Computed values

crystal, symmetry, system, theory, density of states within about 0.4 eV of the Fermi level [states/eV per atom]
WTi3Si8, Amm2, at the lattice parameters of Ti3WAl8, PBE, 0.697